Simulation summary

The (100) surface of V5Pd [C2/m] (17.7 Å film) was studied in hybrid DFT (HSE06), where its calculated energy gap equals 0.0 eV.
Within PET-OMAD-S (machine-learned potential), neutral antisite zirconium on the bismuth sublattice (Zr_Bi) in hexagonal Zr₆GaBi₂ [P-62m, No. 189] (27-atom supercell, referenced to the pure elements) is found to have an E_f of 2.3 eV.
Sb substituting for Se (site 2 of 3) in Ge4SSe3 [Pc] (1 in 12) was studied in hybrid DFT (HSE06) (remark: doubtful: it includes the strain energy of another functional's geometry), where its ΔE_sub equals 1.8 eV.
Si substituting for Ga (site 3 of 4) in In3Ga4PAs6 [Cm] (1 in 12) was studied in MS1, where its calculated energy gap between occupied and unoccupied states equals 0.000 eV.